## rhombohedral Zn2Pb3SeTe4 (R3m, No. 160)
PBEsol results
volume: 35.2 Å³/atom

## rhombohedral Fe2KIO6 (R3, No. 146)
PBEsol results
volume: 12.7 Å³/atom

## tetragonal Zn3Co (I4/mmm, No. 139)
optB86b-vdW results
volume: 12.7 Å³/atom

## trigonal Sn2O (P-3m1, No. 164)
PET-MAD-S 1.6 (machine-learned potential) results
volume: 20.4 Å³/atom